First-principles data

Formula; Space group; Case; Method; Remark; Theoretical Eg [eV]; expt.
triclinic BeCdGeS₃O; P1, No. 1; biaxial ε∥ = -2%, (010) plane; r²SCAN; -; 2.28; -
rhombohedral La₂YScO₆; R3, No. 146; -; r2SCAN+D3(BJ); -; 4.60; -
orthorhombic Mo₃B₄; Immm, No. 71; in the Ta₃B₄ lattice; LAK; -; 0.00; -
trigonal CdS; P3₁21, No. 152; -; HISS; doubtful: this method may have relaxed the cell to another structure than the given one; 2.06; CdS (phase not stated): band gap 2.42 eV (direct, bulk)
monoclinic Ca₃Al₂As₄; C2/c, No. 15; biaxial ε∥ = -2.4%, (010) plane; GLLB-SC; -; 2.10; -
Sc3AlN4; I4/mmm; -1% biaxial strain in the (001) plane; r²SCAN; -; 0.77; -
rhombohedral Sr₂AuP; R3̄m, No. 166; -; HSE06; -; 0.84; -
tetragonal BaNiSnGe₂; I4mm, No. 107; -; r2SCAN+SOC; -; 0.00; -
orthorhombic Zr₃Co₆Al₂In; Immm, No. 71; -; HISS; -; 0.00; -
In2Ga2N3Sb; R3m; at 4 GPa; LDA; -; 0.00; -
triclinic SeTe₂; P1, No. 1; under biaxial strain of +1% in the (001) plane, other dimensions fixed; rVV10; -; 0.20; -
perovskite GdScO₃; -; -; HISS; -; 7.08; -
tetragonal SrYRu₂Si₂; P4mm, No. 99; in the LaYRu₂Si₂ lattice; PBEsol; -; 0.00; -
CN; Pnnm; -; HSE06; -; 5.36; -
orthorhombic HfTaB₄; Immm, No. 71; -; HSE06; -; 0.00; -
orthorhombic MgCuVO₄; Cmcm, No. 63; -; HSE06; -; 2.64; -
orthorhombic TiGeO₄; Pmc2₁, No. 26; -; SCAN; -; 3.16; -
tetragonal Al₂GeTe; I4̄2d, No. 122; sheared by +1.5% between the [100] and [001] axes; r²SCAN; -; 1.34; -
Y3Mg; Pm-3m; -; AM05; -; 0.00; -
cubic AgCdIrH₆; F4̄3m, No. 216; -; HSE06; -; 3.53; -
monoclinic Y₂CuAgSe₄; Cm, No. 8; -; AK13; -; 2.02; -
CaCuC2; Amm2; -; HSE06; -; 0.00; -
Zn3S2Se; Pmn21; -; B1WC; -; 2.56; -
monoclinic InGaAl₂Sb₃As; Cm, No. 8; -; r²SCAN; -; 0.00; -
tetragonal LiZnSbO₄; I4̄, No. 82; -; PBEsol; -; 1.96; -
tetragonal ordered In₀.₇₅Ga₀.₂₅N; P4̄m2, No. 115; -; HISS; -; 1.56; -
orthorhombic Mn₅Ge; Cmmm, No. 65; -; LDA; -; 0.00; -
monoclinic NaSe; C2/m, No. 12; -; r²SCAN; -; 1.03; -
tetragonal TaPd₂Al; P4/mmm, No. 123; biaxial ε∥ = +1%, (001) plane; HISS+SOC; -; 0.00; -
tetragonal Cs₂HfBr₅I; I4mm, No. 107; +1% [110] uniaxial strain; HSE06; -; 3.79; -
CaTi2O4-type MgAl₂O₄; -; under uniaxial strain of +1% in the [001] direction, other dimensions fixed; TM; -; 5.17; -
Li3Cr2MoO6; C2/m; -; PBEsol; doubtful; 0.92; -